DFT results

Within r²SCAN, In6Al7 (R-3m) is found to have an ε″ (interband, 0.5 eV) of 305, an ε″ (interband, 0.75 eV) of 147, an ε″ (interband, 1 eV) of 70, an ε″ (interband, 1.25 eV) of 43, an ε″ (interband, 1.5 eV) of 26 and an ε″ (interband, 2 eV) of 12.